Formula  Symmetry  Functional  Remark  Calculated bandgap energy [eV]
Y4Ga2O9  P21/c, no. 14  HSE06  -  5.36
YBi24Ga7O48  Cm, no. 8  r2SCANh  -  3.37
MgAuIn  P-62m, no. 189  r2SCAN+rVV10  -  0.00
CdIBr  R3m, no. 160  HSE06  -  3.18
WBe4Cd3Sn8P16  I-4, no. 82  r²SCAN  without spin-orbit coupling  0.00
La4NiSi5O18  Pm  r²SCAN  -  0.52
CrSeI  Pmmn, no. 59  HSE06  -  0.88
Gd3Sc2Al3O12  Ia-3d, no. 230  HSE06  -  5.87